DFT results

Task: estimate the ωB97X-D3(BJ) result for the transition state of the gas-phase ligand exchange Ni(tmeda)Cl2 + SiH2I2 → Ni(tmeda)ClI + SiH2ClI (triplet path; tmeda: tetramethylethylenediamine).
Answer: incipient Si–Cl bond distance 2.24 Å and Mayer bond order of the incipient Si···Cl bond 0.80